Q: What does MACE-MPA-0 (machine-learned potential) give for Ba2SbTaO6 (P4/mmm)?
A: The shear modulus (VRH average) is 54.37 GPa, the Young's modulus (Voigt–Reuss–Hill average) is 140.2 GPa, the elastic stiffness constant C11 is 220.2 GPa, the elastic stiffness constant C12 is 62.05 GPa, the elastic stiffness constant C13 is 67.95 GPa and the elastic stiffness constant C33 is 167.4 GPa.